Simulation summary

freestanding Hf0.5Zr0.5O2 membrane with (110) faces and 12 cation layers, derived from the tetragonal P42/nmc polymorph, orientation given in the axes of a 3.6 × 3.6 × 5.2 Å cell, Hf planes alternating with Zr planes, both faces clean / r2SCAN+rVV10 (remark: the same calculation in HSE06 missed its lab check; it may have no barrier to the lower form; only metastable; the k-mesh can miss a band edge) / IE from the bulk valence band edge (higher-E_vac face): 8.16 eV / ionization energy (IE) from the bulk VBM to the lower of the two faces' vacuum levels: 7.96 eV
freestanding (001)-oriented HfO2 thin film 6 cation layers thick, cut from the ferroelectric orthorhombic Pca2_1 phase, c is the polar axis, 1 O per 26 Å² exchanged for F on each surface (2 F per O), faces assigned from the as-cleaved polarization / HSE06 on r2SCAN+rVV10 geometries (remark: not checked against measurements; the film left that phase as it relaxed, and what it became depends on the search; the k-mesh can miss a band edge) / ionisation energy EI on the P+ side: 8.53 eV / ionisation potential at the negatively polarised face: 8.67 eV / electron affinity χ of the positively poled surface: 3.05 eV / electron affinity of the negative polar surface: 3.18 eV / computed bandgap (counting any surface states): 5.5 eV
unsupported 8-cation-layer ZrO2 (-101) slab cleaved from the monoclinic P21/c phase, pristine surfaces, 2D lattice optimized, areas of the initial as-cut cell / r2SCAN+rVV10 (remark: not checked against measurements; the k-mesh can miss a band edge) / ionization energy averaged over both surfaces: 6.89 eV / electron affinity averaged over both surfaces: 2.49 eV / computed bandgap (counting any surface states): 4.4 eV